Computed values

Crystal	Symmetry	Case	Method	Result
zinc blende InP	F-43m, no. 216	uniaxial strain ε = +1.6% along [110]	DFT (PBEsol)	energy difference ΔE with respect to the unstrained lattice 1.731 meV atom⁻¹; applied uniaxial stress (σ > 0 for tension) 1.360 GPa
titanite-type CaGe2O5	C2/c, no. 15	uniaxial strain ε = -3% along [010]	DFT (PBEsol)	energy difference ΔE with respect to the unstrained lattice 7.849 meV atom⁻¹; applied uniaxial stress (σ > 0 for tension) -7.282 GPa
InSbTe3	R3m, no. 160	+4.5% shear, axes [1-100] and [0001]	r2SCAN+D4	energy difference ΔE with respect to the unstrained lattice 0.815 meV atom⁻¹; shear stress component 0.172 GPa
KSnH	Ama2	-3% biaxial strain in the (001) plane	DFT (PBEsol)	energy difference ΔE with respect to the unstrained lattice 6.143 meV atom⁻¹; mean in-plane stress (negative in compression) -1.188 GPa